{"compound": "gaseous tBuSH", "system": "name: tert-butanethiol", "method": "CCSD(T)//ωB97X-D3(BJ)", "remark": "not checked against measurements; the ion is at best metastable", "EA (adiabatic, anion made up of loosely associated fragments) [eV]": -0.54, "VDE (anion optimizes to a loose complex of fragments) [eV]": 2.53}
{"compound": "gaseous MoCl2(NCMe)2", "system": "name: bis(acetonitrile)dichloromolybdenum", "method": "ωB97M-V//ωB97X-D3(BJ)", "remark": "not checked against measurements; far from the other functionals; a ground state's spin is unsure; the ion is at best metastable", "adiabatic EA [eV]": 0.13}
{"compound": "gaseous CH2Cl", "system": "name: chloromethyl radical", "method": "r2SCAN-D4//ωB97X-D3(BJ)", "remark": "this method's mean absolute error is over its lab check's limit", "adiabatic EA [eV]": 0.45}
{"compound": "gaseous B(CH2Ph)Cl2", "system": "name: (benzyl)dichloroborane", "method": "B2GP-PLYP-D3(BJ)//ωB97X-D3(BJ)", "remark": "not checked against measurements", "adiabatic EA [eV]": 0.27, "VDE of the anion [eV]": 1.25}